Computed values

* trigonal Ti₃S₄Te₂ [P3̄m1, No. 164]: DFT-LDA near-Fermi-level density of states (DOS, window half-width ≈ 0.2 eV) 0.418 states/eV per atom
* trigonal WTaS₂Se₂ [P3m1, No. 156], (0001) plane strained biaxially by +3%: HSEsol near-Fermi-level density of states (DOS, window half-width ≈ 0.2 eV) 0.370 states/eV per atom
* cubic ZrLu₃ [Pm3̄m, No. 221], constrained to the Sc₃Zr lattice: DFT (r2SCAN) near-Fermi-level density of states (DOS, window half-width ≈ 0.2 eV) 1.144 states/eV per atom, mean Fermi speed 2.941 10⁵ m/s, ħω_p (directional average) 3.478 eV, ⟨ρλ⟩ (orientational average) 13.46 10⁻¹⁶ Ω m²
* rhombohedral VB₂ [R3̄m, No. 166]: revTPSS near-Fermi-level density of states (DOS, window half-width ≈ 0.2 eV) 0.192 states/eV per atom
* cubic Zn₂Si [Fm3̄m, No. 225], (001) plane strained biaxially by +2%: DFT (PBEsol) near-Fermi-level density of states (DOS, window half-width ≈ 0.2 eV) 0.222 states/eV per atom, mean Fermi speed 9.885 10⁵ m/s, strain energy per atom 3.838 meV atom⁻¹, mean in-plane stress σ∥ (positive = tensile) 1.531 GPa
* CaSc3 [P-6m2]: DFT (PBEsol) near-Fermi-level density of states (DOS, window half-width ≈ 0.2 eV) 1.796 states/eV per atom, mean Fermi speed 1.290 10⁵ m/s, VRH shear modulus G 20.68 GPa, VRH-averaged elastic modulus E 53.11 GPa, C11 78.59 GPa, C12 31.36 GPa
* tetragonal NiRuSc₂ [P4/mmm, No. 123]: vdW-DF-cx near-Fermi-level density of states (DOS, window half-width ≈ 0.2 eV) 0.415 states/eV per atom
* tetragonal TiNbGe [I4/mmm, No. 139]: HSE12s near-Fermi-level density of states (DOS, window half-width ≈ 0.2 eV) 0.427 states/eV per atom